Computed values

crystal	space group	case	theory	remark	result
I_Rh defect 1.8 Å below the Rh(100) surface	-	-	rev-vdW-DF2	metastable, as the impurity lies over 1 eV lower away from the site	height of I above the clean surface's top atoms -1.17 Å; displacement of I from the lattice site 0.66 Å; distance from I to the nearest Rh 2.54 Å; Bader charge of I 0.41 e; largest displacement of a host atom 0.32 Å
4H-SiC	P63mc	interstitial Si, 4H polytype, charge +2, atom: Si with 3 C at 1.86 Å and 6 Si at 2.30 to 2.36 Å, part of the defect	r²SCAN ΔSCF	such values missed their lab check; the frozen core may make Si's shifts 10 to 20% too large	core-level Si 2p binding-energy shift (relative to the mean over Si's sites in the perfect crystal) 0.86 eV; initial-state part of the Si 2p shift (relative to the mean over Si's sites in the perfect crystal) 1.07 eV; final-state (screening) part of the Si 2p shift (relative to the mean over Si's sites in the perfect crystal) -0.21 eV
amorphous oxide with a metal composition of In:Ga:Zn = 1:1:2	-	In atom (bonded to 6 O at 2.14 to 2.36 Å), no defects, quench #3	HSE06 on r²SCAN geometries	such values missed their lab check, which had only other elements; a learned potential made the glass	quadrupole coupling C_Q of ¹¹⁵In -199 MHz
N occupying the oxygen site in a-InGaZnO4	-	at an O site originally bonded to Ga at 1.93 Å, Zn at 1.95 Å, Ga at 1.97 Å, Fermi level at the conduction band minimum, against ½N2 and ½O2	r²SCAN	a learned potential made the glass; not checked against measurements, and a related check on crystals missed; one site in one model	formation energy (charge -1) 4.34 eV